DFT results

At the PBEsol+D3(BJ) level, Ba4SeSTe2 (#25) (remark: doubtful: it includes the strain energy of another functional's geometry) shows a mixing energy relative to Ba2SeTe and Ba2STe in the Pmmn structure of 2.690 meV atom⁻¹.